First-principles data

ωB97M-V//ωB97X-D3(BJ) gives the gas-phase ligand exchange Cu(iPr-amd) + AlH3 → CuH + AlH2(iPr-amd) (iPr-amd: N,N'-diisopropylacetamidinate) (remark: not checked against measurements) a reaction enthalpy at 298 K of -150.1 kJ/mol, a Gibbs energy of reaction at 100 °C and 1 bar of -145.9 kJ/mol, a Gibbs energy of reaction at 200 °C and 1 bar of -144.9 kJ/mol, a Gibbs energy of reaction at 300 °C and 1 bar of -143.9 kJ/mol and a Gibbs energy of reaction at 400 °C and 1 bar of -143.0 kJ/mol.
rev-vdW-DF2//PBE0-D3(BJ) predicts that the gas-phase reaction Si(CH3)3(OCH(CH2N(CH3)2)(CH3)) → CH3N(CH3)CH2C(CH3)O + SiH(CH3)3 (remark: not checked against measurements) has a reaction enthalpy at 298 K of 146.0 kJ/mol.